Simulation summary

Calculations on orthorhombic BaCuScTe3 [Cmcm] with derived from a calculation of effective masses (r2SCAN on HSE06+D3's structure, without spin-orbit coupling) yield a contrast in directionality between electrons and holes from r²SCAN of 1.3.